DFT results

Q: What does ωB97X-D3(BJ) give for gaseous GaHF2 (name: difluorohydridogallium)?
A: The vibrational zero-point energy is 0.298 eV.

Q: What does ωB97X-D3(BJ) give for gaseous SiF(OMe) (name: fluoro(methoxo)silicon)?
A: The vibrational zero-point energy is 1.232 eV, the harmonic wavenumber of the lowest-frequency vibration is 85 cm^-1 and the max. harmonic vib. freq. is 3152 cm^-1.

Task: estimate the ωB97X-D3(BJ) result for gaseous FeCpH(CO) (name: carbonyl(cyclopentadienyl)hydridoiron).
Answer: vibrational zero-point energy 2.713 eV

Q: What does ωB97X-D3(BJ) give for gaseous MoO2Et⁺ (singlet, cation of: ethyldioxomolybdenum)?
A: The vibrational zero-point energy is 1.924 eV.

Q: What does ωB97X-D3(BJ) give for gaseous Nb(NH2) (name: amidoniobium)?
A: The vibrational zero-point energy is 0.646 eV.

Task: estimate the ωB97X-D3(BJ) result for gaseous Ir(EtCp)(CO)⁻ (doublet, anion of: carbonyl(ethylcyclopentadienyl)iridium).
Answer: vibrational zero-point energy 4.012 eV

Q: What does ωB97X-D3(BJ) give for gaseous COBr (name: bromooxocarbon)?
A: The vibrational zero-point energy is 0.163 eV.

Task: estimate the ωB97X-D3(BJ) result for gaseous BH3(PH3) (name: trihydrido(phosphine)boron).
Answer: vibrational zero-point energy 1.560 eV, harmonic wavenumber of the lowest-frequency vibration 243 cm^-1 and max. harmonic vib. freq. 2548 cm^-1

Task: estimate the ωB97X-D3(BJ) result for gaseous GaI⁺ (doublet, cation of: gallium monoiodide) (remark: the ion may have a lower form).
Answer: vibrational zero-point energy 0.014 eV and ωe 232 cm^-1

Task: estimate the ωB97X-D3(BJ) result for gaseous CrO2I2⁺ (doublet, rearranged, cation of: diiododioxochromium).
Answer: vibrational zero-point energy 0.222 eV, harmonic wavenumber of the lowest-frequency vibration 76 cm^-1 and max. harmonic vib. freq. 1138 cm^-1

Q: What does ωB97X-D3(BJ) give for gaseous CN⁺ (triplet, cation of: cyano radical)?
A: The vibrational zero-point energy is 0.114 eV and the ωe is 1838 cm^-1.

Task: estimate the ωB97X-D3(BJ) result for gaseous InCl(OH2)⁻ (doublet, in loosely held pieces, anion of: aquachloroindium).
Answer: vibrational zero-point energy 0.658 eV, harmonic wavenumber of the lowest-frequency vibration 65 cm^-1 and max. harmonic vib. freq. 3765 cm^-1